| Crystal | System | Functional | Remark | Segregation energy from the same sort of site in bulk TiSi2 (negative if bound) at the most stable site [eV] |
|---|---|---|---|---|
| Si substituting for Ti at the (101) twin boundary in C54 TiSi2 | 1.24 solute atoms per nm², with a the shortest axis and c the longest | DFT-r2SCAN | not checked against measurements | -0.54 |